DFT results

At the DFT-r2SCAN level, Bi1 Cu1 S2 [R-3m] shows a formation energy of -0.22 eV per atom. Experimentally, Bi1 Cu1 S2 (Pnma) has a formation enthalpy of -138.2 kJ/mol (298 K, EMF).
According to r²SCAN+rVV10, O4 Po1 Pt1 [P2$_1$/c] has a formation energy of -0.90 eV per atom.
At the r²SCAN+rVV10 level, Cr2 Gd1 [C2] shows a formation energy of 0.25 eV per atom.
According to DFT-PBE, W5Si3 [I4/mcm] has a formation energy of -0.17 eV per atom. As measured, it has a formation enthalpy of -167 kJ/mol (298 K).
According to r²SCAN+rVV10, Br1 Ir1 Se1 [R-3] has a formation energy of -0.33 eV per atom.
At the DFT-PBEsol level, Rb2Ni5Se5 [I4/m] shows a formation energy of -0.48 eV per atom.
At the r²SCAN+rVV10 level, LiMn2Br2Cl4 [P1] shows a formation energy of -1.51 eV per atom.
According to r²SCAN+rVV10, ordered Hf$_{0.5}$Zr$_{0.5}$Br$_2$ [P2$_1$/m] has a formation energy of -1.41 eV per atom.
At the rev-vdW-DF2 level, Au1 Lu1 Pb1 Se3 [Cmcm] shows a formation energy of -0.90 eV per atom.
According to DFT-r2SCAN, Bi1 Pb1 Ti6 [Pm-3] has a formation energy of -0.17 eV per atom.
At the r²SCAN+rVV10 level, Cl1 O4 V4 [Pmmn] shows a formation energy of -2.24 eV per atom.
At the optB86b-vdW level, As1 Rh4 Te7 [R3] shows a formation energy of -0.39 eV per atom.
According to r²SCAN+U, F2 La2 Ni1 O3 [Cccm] has a formation energy of -3.36 eV per atom.
According to DFT-r2SCAN, Cu2 Li1 Np1 P2 [P-3m1] has a formation energy of -0.83 eV per atom.
At the DFT-r2SCAN level, Be1 P4 Rh6 [P-43m] shows a formation energy of -0.65 eV per atom.
At the DFT-r2SCAN level, Au2 Cs1 Se4 Ta1 [P2] shows a formation energy of -0.74 eV per atom.